Calculated properties

substitutional Al at the Ru site of the Σ5 (210)[001] symmetric tilt grain boundary in CsCl-type RuAl (substitutional at Ru, d = 1.6 Å from the GB plane, antisite coverage 1 per 1.19 nm²) was studied in DFT (r2SCAN) (remark: not checked against measurements), where its E_seg vs. substitutional solute in bulk RuAl (E_seg < 0: segregation favored) equals 0.21 eV.